trigonal NaSrRhF6 (P312) by HSE06 => ΔH_f -2.87 eV atom⁻¹
rhombohedral ZrSHCl (R3m) by HSE06+D3(BJ) => ΔH_f -1.57 eV atom⁻¹
Pb5SSe4 (C2/m) by PET-MAD-S 1.6 (machine-learned potential) => ΔH_f -0.69 eV atom⁻¹
orthorhombic TaMoN2 (Pmma) by PBEsol => ΔH_f -0.82 eV atom⁻¹